## MgTi4O9 (magnesium titanium oxide) (C2/m)
DFT-r2SCAN results
total magnetic moment per atom: 0.00 Bohr magnetons per atom

## Sc4C2S (R-3m)
DFT-r2SCAN results
remark: the magnetic order is undecided
total magnetic moment per atom: 0.05 Bohr magnetons per atom

## Y4RhGa3 intermetallic (Pmm2)
DFT-r2SCAN results
remark: the magnetic order is undecided
total magnetic moment per atom: 0.10 Bohr magnetons per atom

## LiSc5Cd6 intermetallic (Immm)
DFT-r2SCAN results
total magnetic moment per atom: 0.00 Bohr magnetons per atom

## 4H-Ag (P63/mmc)
DFT-r2SCAN results
total magnetic moment per atom: 0.00 Bohr magnetons per atom

## AuIn intermetallic (P63/mmc)
DFT-r2SCAN results
total magnetic moment per atom: 0.00 Bohr magnetons per atom

## lead borophosphate (P3121)
r2SCANh results
total magnetic moment per atom: 0.00 Bohr magnetons per atom

## Mg2HgSe3 (magnesium mercury selenide) (Cc)
r2SCANh results
total magnetic moment per atom: 0.00 Bohr magnetons per atom

## Ba2Ca(BO3)2 (C2/m)
DFT-r2SCAN results
total magnetic moment per atom: 0.00 Bohr magnetons per atom

## WRu4Ga3 intermetallic (Im-3m)
rev-vdW-DF2 results
total magnetic moment per atom: 0.00 Bohr magnetons per atom

## Pt2CuIn intermetallic (P4/mmm)
DFT-r2SCAN results
total magnetic moment per atom: 0.00 Bohr magnetons per atom

## KTaOBr4 (C2)
DFT-r2SCAN results
total magnetic moment per atom: 0.00 Bohr magnetons per atom

## Ni7Be intermetallic (Fm-3m)
DFT-r2SCAN results
total magnetic moment per atom: 0.52 Bohr magnetons per atom

## Sc5Bi2 intermetallic (Cmcm)
r2SCAN+rVV10 results
remark: the magnetic order is undecided
total magnetic moment per atom: 0.09 Bohr magnetons per atom

## SmPdHg intermetallic (P-62m)
r2SCAN+rVV10 results
remark: 4f moments left out
total magnetic moment per atom: 0.00 Bohr magnetons per atom

## BiCu3S4 (bismuth copper sulfide) (Pmn21)
DFT-r2SCAN results
total magnetic moment per atom: 0.00 Bohr magnetons per atom

## Cu2GaS3 (copper gallium sulfide) (Cc)
DFT-r2SCAN results
total magnetic moment per atom: 0.00 Bohr magnetons per atom

## Sr2PrInSe5 (strontium praseodymium indium selenide) (Cmc21)
r2SCAN+rVV10 results
remark: 4f moments left out
total magnetic moment per atom: 0.00 Bohr magnetons per atom

## Sr2Pd3Sn5 (Ibam)
DFT-r2SCAN results
total magnetic moment per atom: 0.00 Bohr magnetons per atom

## Li5Fe7O12 (lithium iron oxide) (C2)
r2SCAN+U results
total magnetic moment per atom: 0.00 Bohr magnetons per atom

## Cu3SeBr2 (Imm2)
DFT-r2SCAN results
total magnetic moment per atom: 0.00 Bohr magnetons per atom

## Li4Lu2O5 (lithium lutetium oxide) (Cmmm)
DFT-r2SCAN results
total magnetic moment per atom: 0.00 Bohr magnetons per atom

## NaLaScSbO6 (Pc)
DFT-r2SCAN results
total magnetic moment per atom: 0.00 Bohr magnetons per atom

## AlHf4N3 (P63/mmc)
DFT-PBEsol results
total magnetic moment per atom: 0.00 Bohr magnetons per atom

## RbOH·H2O (Cmc21)
optB86b-vdW results
total magnetic moment per atom: 0.00 Bohr magnetons per atom

## SrCa3Ti4O12 (strontium calcium titanium oxide) (Pm)
DFT-HSE06 results
total magnetic moment per atom: 0.00 Bohr magnetons per atom

## BaIn intermetallic (Cmcm)
rev-vdW-DF2 results
total magnetic moment per atom: 0.00 Bohr magnetons per atom

## Ga5As3Se3 (Pmm2)
DFT-r2SCAN results
total magnetic moment per atom: 0.00 Bohr magnetons per atom

## CoTa6C3S6 (C2/m)
DFT-r2SCAN results
total magnetic moment per atom: 0.00 Bohr magnetons per atom

## Ba2TeF2 (I4/mmm)
DFT-r2SCAN results
total magnetic moment per atom: 0.00 Bohr magnetons per atom

## Pd6BeSb2 (palladium beryllium antimonide) (P-62m)
DFT-r2SCAN results
total magnetic moment per atom: 0.00 Bohr magnetons per atom

## AgCuHgSiS4 (Pc)
r2SCAN+rVV10 results
total magnetic moment per atom: 0.00 Bohr magnetons per atom